First-principles data

According to r²SCAN, the In(P) defect in zinc-blende indium phosphide (space group F-43m) (charge +4, atom: In with 3 P at 2.87 to 2.88 Å and 6 In at 3.07 to 3.57 Å, part of the defect) has a ground-state Bader charge of In of 0.37 e and a Δq_Bader(In) relative to the pristine bulk of -0.45 e.